Simulation summary

PET-OMAD-S (machine-learned potential) run on Pd2Zr3Hf (P4mm), Zn incorporated on the Pd sublattice (next to 8 Zr), sublattice concentration 1/8 finished: ΔE_sub = 0.9 eV
HSE06 run on PdPt6CaSr2B2 (P-1), neutral Pt-on-B antisite defect, 36-atom simulation cell finished: density of states within about 0.4 eV of the Fermi energy = 0.273 states/eV per atom
PBEsol run on HgAg2SiS4 (Pmn21), Au incorporated on the Hg sublattice, sublattice concentration 1/4 finished: ΔE_sub = 1.1 eV
r2SCAN+D3(BJ)-ATM run on Pd5Hf3 (P4/mmm), (110) facet, thickness t = 12.0 Å (remark: doubtful: it includes the strain energy of another functional's geometry) finished: surface energy per unit area = 1.9 J m⁻²
HSE06 run on RhCoAs2P2 (Pc) finished: D_calc = 6.950 g cm⁻³, mean distance to the closest neighbouring atom = 2.268 Å, unit-cell parameter a = 5.805 Å, b-axis length = 5.801 Å, unit cell dimension c = 5.840 Å, angle between the a and c axes of the conventional cell = 114.8 deg
vdW-DF2 run on Al3RhLa3Ge2 (P31m), neutral La vacancy defect, 27-atom cell, μ_i = μ_i(pure element) (remark: doubtful: it includes the strain energy of another functional's geometry) finished: E_f = 1.9 eV
r2SCAN run on TiNb2Hf2C5 (R3m), neutral Hf vacancy defect (site 1 of 2), 40-atom simulation cell finished: density of states within about 0.4 eV of the Fermi energy = 0.233 states/eV per atom
PBEsol run on ZnNiHf2N (P4/nmm), (100) facet, thickness t = 8.5 Å finished: surface energy per unit area = 1.9 J m⁻²
r2SCAN run on Na2K4PSb (Amm2) finished: calculated energy band gap = 0.7 eV
N12-SX run on SrTe2 (I4/mcm), (100) facet, thickness t = 6.9 Å finished: calculated minimum direct band gap = 2.081 eV
HISS run on CuHfSc2, (110) slab, thickness ≈ 9 Å, indices referred to the ordered cell finished: calculated energy band gap = 0.0 eV
r2SCAN run on β-PbO2, (110) facet, thickness t = 14.1 Å finished: calculated energy band gap = 0.2 eV [measured: bulk PbO2 (β, P42/mnm): optical gap 1.7 eV]
AM05 run on VCa6O8 (I4/mmm), neutral Ca self-interstitial, 30-atom simulation cell finished: spin polarization near the Fermi level = 99.40 %, total spin magnetic moment of the cell = 4 Bohr magnetons, max. atomic spin moment m_s = 1.853 Bohr magnetons
TM run on IrO2 (P42/mnm), Mn substituting for Ir, 1 in 8 (remark: doubtful: it includes the strain energy of another functional's geometry) finished: ΔE_sub = -2.8 eV
r2SCAN+rVV10 run on In3CuRh2La3 (P31m), neutral La-on-In antisite defect, 27-atom simulation cell finished: density of states within about 0.4 eV of the Fermi energy = 0.602 states/eV per atom
TASK run on Al2FeLaO6 (R3), neutral Al vacancy defect (site 2 of 2), 40-atom simulation cell (remark: not the ground state) finished: total spin magnetic moment of the cell = 17 Bohr magnetons, max. atomic spin moment m_s = 4.194 Bohr magnetons
BEEF-vdW run on ZnPt3V2 (P4/mmm), (110) facet, thickness t = 5.8 Å (remark: doubtful: it includes the strain energy of another functional's geometry) finished: surface energy per unit area = 2.1 J m⁻²
HSE06 run on Sn3NiIr2Sc3 (P31m) finished: density of states within about 0.4 eV of the Fermi energy = 0.192 states/eV per atom
LDA run on GaMn3 (Pm-3m) finished: net magnetic moment μ = 1.0 μ_B/atom [measured: GaMn3 (tetragonal D0_22, I4/mmm): saturation moment per atom 0.25 μB (approximate value)]
PBEsol run on Hg4SeTe2S (P1) finished: calculated energy band gap = 0.0 eV
HSE06 run on Pt7MnGe2 (I4/mmm), (100) facet, thickness t = 3.9 Å finished: calculated energy band gap = 0.0 eV
r2SCAN+rVV10 run on rock-salt LiI, (110) facet, thickness t = 6.3 Å finished: calculated minimum direct band gap = 3.800 eV [measured: bulk LiI (Fm-3m): band gap 6.0 eV]
LDA run on scheelite-type BiLiF4, (101) facet, thickness t = 14.3 Å finished: ionization potential = 6.9 eV
WC run on In4NPAs2 (Pmm2) (remark: doubtful: it includes the strain energy of another functional's geometry) finished: heat of formation = 0.0 eV/atom
r2SCAN+rVV10 run on Fe2LaSi (R-3m) finished: heat of formation = -0.2 eV/atom
r2SCAN run on Sn8AuCu (C222) finished: density of states within about 0.4 eV of the Fermi energy = 0.411 states/eV per atom, alloy formation enthalpy from the Ccce parent compounds AuSn4 and CuSn4 = 3.665 meV per atom
r2SCAN run on Ni5FeMn4 (P4/mmm), (101) facet, thickness t = 10.7 Å finished: density of states within about 0.2 eV of the Fermi energy = 0.335 states/eV per atom, max. atomic spin moment m_s = 4.149 Bohr magnetons
PBEsol run on Al2Ga2Mn3 (C2/m), (100) facet, thickness t = 12.1 Å finished: calculated energy band gap = 0.0 eV
HSE06 run on Tl2InBiBr6 (R3), neutral Br interstitial, 30-atom cell (remark: doubtful: a missing or small moment may come from starting with too little spin, or none) finished: calculated maximum bandgap in the neighbourhood of the Fermi energy = 1.341 eV, calculated energy separation between the highest filled and lowest empty states = 0.000 eV
HSE06 run on Cs2CaSe2 (C2/c), S substituting for Se, 1 in 12 finished: unit-cell parameter a = 10.89 Å, b-axis length = 14.30 Å, unit cell dimension c = 7.360 Å, average distance from the dopant site to its 2 nearest neighbors = 2.711 Å, per-atom volume change ΔV/V_0 = -0.839 %
MACE-MPA-0 (machine-learned potential) run on Al4Cu7CoMn4 (P-43m) finished: volume per atom = 13 Å³/atom
r2SCAN run on InRuMg2 (Cmcm) finished: volume per atom = 19 Å³/atom